Calculations on the (101) surface of Lu2MoO6 (I-42m) (15.4 Å film) with PET-MAD-S 1.6 (machine-learned potential) yield a surface energy of 0.92 J/m2.